Computed values

[vdW-DF] orthorhombic Co2PtNi (Pmma), at 8 GPa: near-Fermi-level density of states (DOS, window half-width ≈ 0.2 eV) = 1.061 states/eV per atom, spin polarisation of the electronic states near the Fermi level = -49.54 %, highest spin magnetic moment among all atomic sites = 1.676 μ_B
[HSE] cubic Ti3Ni (Pm-3n): near-Fermi-level density of states (DOS, window half-width ≈ 0.2 eV) = 0.807 states/eV per atom